Simulation summary

Crystal; Space group; Case; Method; d(In–P) of the most stretched bond at tensile strain ε = 12.5% [Å]; d(In–P) of the most stretched bond at tensile strain ε = 15% [Å]; d(In–P) of the most stretched bond at tensile strain ε = 16.2% [Å]; d(In–P) of the most stretched bond at tensile strain ε = 17.5% [Å]
indium monophosphide (InP); F-43m, cubic; ordered substitutional alloy with C occupying 1/8 of the P sites, charge-neutral In8P7C cell with F-43m symmetry, under [111] uniaxial tensile stress, remaining stresses zero; r²SCAN; 2.870; 3.038; 3.159; 3.342